Within GGA-PBEsol, a vacancy on the Zr sublattice at the Al/Zr-terminated (10-11) facet of Zr4Al3 (P6/mmm) (most stable rearrangement of the surface atoms found with 1×1 periodicity) (remark: not checked against measurements) is found to have an E_f^eff at 300 °C (relative to stoichiometric bulk) of 0.83 eV. Within r2SCAN with HSE06 band edges, the point defect F_{i} in hexagonal GeO2 (remark: a lower state may be missing; a further charge may be stable) is found to have a lower limit of the stable charge states of -1 e. H3O⁺-assisted cleavage of the Si–N bond by HF in water for the Si(NH2)3-N(CH3)SiH3 cluster model of SiCN (associative mechanism, 3 additional explicit waters, preformed etchant complex at 1 mol/L) was studied in ωB97M-V/C-PCM//B3LYP-D4 (remark: this method missed its lab check), where its complexation free energy at 25 °C (reactant complex minus separated reactants) equals -50.6 kJ/mol, its free energy of the Si–F bond-forming transition state TS1 relative to the isolated reactants at 25 °C equals -27.9 kJ/mol, its Gibbs free energy of the first intermediate (adduct) relative to the separated reactants at 25 °C equals -113.5 kJ/mol, its Gibbs free energy change ΔG on going from the separated reactants to the second TS (Si–O bond formation) at 25 °C equals -84.9 kJ/mol, its ΔG(IM2) relative to isolated reactants (adduct, T = 25 °C) equals -88.8 kJ/mol and its Gibbs free energy of TS3 (2 H transfers) relative to the separated reactants at 25 °C equals -80.5 kJ/mol. AlNi in Pm-3m (under hydrostatic tension) was studied in r²SCAN, where its Ni-Al bond length (most elongated bond) at an average linear strain of 0% equals 2.477 Å, its Ni-Al bond length (most elongated bond) at an average linear strain of 0.8% equals 2.497 Å, its Ni-Al bond length (most elongated bond) at an average linear strain of 2% equals 2.527 Å, its Ni-Al bond length (most elongated bond) at an average linear strain of 4% equals 2.576 Å, its Ni-Al bond length (most elongated bond) at an average linear strain of 6% equals 2.626 Å and its Ni-Al bond length (most elongated bond) at an average linear strain of 8% equals 2.675 Å.